First-principles data

VCrAs2 (space group Pmc21, #26), (0 1 0)-oriented surface, 12.3 Å film by MACE-MPA-0 (machine-learned potential) => surface energy 1.67 J/m2
Ti2C (space group R-3m), (11-20) surface, 6.1 Å film by PET-MAD-S 1.6 (machine-learned potential) => surface energy 3.19 J/m2
NiHfGeSi (space group P2$_1$/m, monoclinic), (010) surface, slab thickness = 5.5 Å by DFT-r2SCAN (remark: doubtful: it includes the strain energy of another functional's geometry) => surface energy 1.80 J/m2
CaN$_2$ (space group I4/mmm, tetragonal), (100) surface, slab thickness = 7.1 Å by DFT (LDA) (remark: doubtful: it includes the strain energy of another functional's geometry) => surface energy 0.80 J/m2
MoHfP (space group P$\bar{6}$2m, hexagonal), (10$\bar{1}$0) surface, slab thickness = 12.0 Å by DFT-PBEsol (remark: doubtful: it includes the strain energy of another functional's geometry) => surface energy 2.63 J/m2
Sn$_2$AsI (space group R$\bar{3}$m, rhombohedral), (11$\bar{2}$0) surface, slab thickness = 4.2 Å by RPBE (remark: doubtful: it includes the strain energy of another functional's geometry) => surface energy 0.10 J/m2
ZrN (space group P6$_3$/mmc, hexagonal), (10$\bar{1}$0) surface, slab thickness = 13.8 Å by PET-MAD-S 1.6 (machine-learned potential) => surface energy 2.27 J/m2
Al$_2$NP (space group P3m1, trigonal), (11$\bar{2}$0) surface, slab thickness = 8.6 Å by DFT (LDA) (remark: doubtful: it includes the strain energy of another functional's geometry) => surface energy 0.52 J/m2
CSi$_2$ (space group Imm2, orthorhombic), (100) surface, slab thickness = 6.4 Å by PET-OMat-S (machine-learned potential) => surface energy 1.65 J/m2
HfSiO$_4$ (space group Pmn2$_1$, orthorhombic), (100) surface, slab thickness = 8.9 Å by DFT-PBEsol (remark: doubtful) => surface energy 0.97 J/m2
A-type La$_2$O$_3$, (0001) surface, slab thickness = 6.0 Å by LDA (VWN) (remark: doubtful: it includes the strain energy of another functional's geometry) => surface energy 0.95 J/m2
HfZrO4 (space group P21/m), (010) surface, 3.6 Å film by DFT-PBEsol => surface energy 0.99 J/m2
fcc Cu, (311) surface, slab thickness = 14.0 Å by DFT-PBE (remark: doubtful: it includes the strain energy of another functional's geometry) => surface energy 1.70 J/m2; vs experiment: Cu (Fm-3m): mean surface energy = 1.65 J/m² (solid-vapor)
Nb$_4$CN$_2$ (space group I$\bar{4}$m2, tetragonal), (100) surface, slab thickness = 8.8 Å by DFT-PBE (remark: doubtful: it includes the strain energy of another functional's geometry) => surface energy 1.67 J/m2
trigonal Te (space group P3121), (10-11) surface, 9.5 Å film by DFT-r2SCAN (remark: doubtful: it includes the strain energy of another functional's geometry) => surface energy 0.22 J/m2
In3P2Sb (space group Imm2), (100) surface, 8.7 Å film by r²SCAN+rVV10 (remark: doubtful: it includes the strain energy of another functional's geometry) => surface energy 0.66 J/m2